DFT (r2SCAN) gives Sr$_{4}$ZrN$_{4}$ [#2] a minimum anti-site pair energy of 1.89 eV. DFT (r2SCAN) gives Sr$_{8}$Pd$_{23}$MoO$_{32}$ [#119] a calculated density of 7.77 g/cc, an energy above the convex hull of competing phases of 76 meV atom⁻¹, a cohesive energy of 4.54 eV/atom and an electronic density of states at the Fermi level N(E$_{F}$) of 0.12 per eV per atom.